{"compound": "Ag2AuNi", "space_group": "R3m", "method": "DFT (r2SCAN)", "density of states within about 0.2 eV of the Fermi level [states/eV per atom]": 0.608, "mean Fermi velocity [10⁵ m/s]": 4.943, "spin polarisation near the Fermi level [%]": -55.69, "largest spin moment on one atom [μB]": 0.878}
{"compound": "HfSeTe", "space_group": "P3m1", "system": "+3.6% strain along the [11-20] axis, no transverse cell relaxation", "method": "DFT (LDA)", "density of states within about 0.2 eV of the Fermi level [states/eV per atom]": 0.226}